DFT results

Formula	Symmetry	Case	Method	Remark	Result
Sc<sub>7</sub>Ge<sub>2</sub>Te<sub>2</sub>	Imm2, No. 44	gap: HSE06, wavelength: 365, period: 100, width: 30, height: 150	Meep, on PBEsol	-	365 nm extinction ratio as a wire-grid polarizer 23.6 dB; pass-axis transmittance of the wire grid at 365 nm 66 %
Y<sub>2</sub>ThCo	Pnma, No. 62	-	DFT (r2SCAN)	the magnetic order is undecided	magnetic moment 0.2 μB per atom
Pa<sub>2</sub>MgIr<sub>2</sub>	P4/mbm, No. 127	-	r2SCAN, intrinsic part, bands filled at 300 K	-	σ<sub>SH</sub> (r2SCAN, spin ∥ spin current) 211 ħ/e S/cm; r2SCAN SHC 570 ħ/e S/cm
HfSn2	P6222	(11-20) surface	DFT (r2SCAN)	-	γ<sub>surf</sub> 1.2 J/m^2
6H-Ba<sub>3</sub>InRu<sub>2</sub>O<sub>9</sub>	-	-	DFT (r2SCAN)	-	largest site-resolved magnetic moment 1.37 μB; magnetization 0.00 T; lowest energy among non-FM spin configurations, referenced to FM -10 meV per magnetic atom
ordered Sr<sub>0.8</sub>Ca<sub>0.2</sub>O	I4/m, No. 87	wavelength: 266, thickness: 2000, diameter: 50, bias: 3, gap: HSE06, bands: semilocal	AMSET (on r2SCAN's bands)	-	photodiode electron mobility μ<sub>n</sub> 37.7 cm²/Vs; photodiode hole mobility μ<sub>h</sub> 6.0 cm²/Vs
HfNbC2	R-3m	-	Ziman's formula (on r2SCAN's electron-phonon coupling, with PBEsol's spin-orbit correction)	-	relative increase in electron-phonon resistivity with temperature at 300 K in r²SCAN (spin-orbit correction included, if any) 0.445 % per K
Bi2PdO4	P4/ncc	(111) surface	DFT (r2SCAN)	-	γ<sub>surf</sub> 0.6 J/m^2
RbRhBi<sub>3</sub>	I4mm, No. 107	-	r2SCAN+rVV10, from the optical spectrum	-	plasma frequency ω<sub>p</sub> of the free electrons 3.99 eV
Zr<sub>3</sub>Ti<sub>2</sub>Ge<sub>3</sub>	P6<sub>3</sub>/mcm, No. 193	-	r2SCAN+rVV10	-	density ρ 6.78 g/cm³; signed distance to the hull of all other phases (positive above) -12 meV atom⁻¹; atomisation energy per atom 5.89 eV per atom; DOS at the Fermi level 0.45 per eV per atom
L12 Cu<sub>3</sub>Al	-	-	phonons alone in r2SCAN, at 300 K	-	electron mean free path at 300 K 18.6 nm; resistivity due to phonon scattering at 300 K, calculated with the r2SCAN functional and any correction for spin-orbit interaction 3.99 uOhm cm
MnFe<sub>14</sub>Ge	Cmmm, No. 65	-	r2SCAN+DMFT at 600 K with a fixed double counting, paramagnetic, with an assumed rate for phonons	-	DMFT resistivity at 600 K 92 uOhm cm; paramagnetic-state thermoelectric power at 600 K from dynamical mean-field theory 1 μV K⁻¹